Calculated properties

Compound  Symmetry  Functional  Mean distance from Hf to its 2 nearest neighbours [Å]
Ti₆Hf₃CN₂  C2/m  DFT-r2SCAN  2.305